Calculated properties

Crystal, Case, Method, Remark, Mean length of the stretching bonds [Å]
α-cristobalite SiO2(101) with 4.9 single silanols per nm², "band of the Si-O stretch of OH bonded to Si (mixed with the bend of OH bonded to Si; motion of the slab's own bonds; the higher in wavenumber of 2 such; 2 modes per cell) at the reacting site after the step O-SiMe3* + AlMe2(OiPr) → O-AlMe(OiPr)* + SiMe4 (earlier: SiMe3(NMe2) binds at O-H and loses NMe2 as HNMe2), 1.6 nm² cell", rev-vdW-DF2, the product may have lower forms, 1.622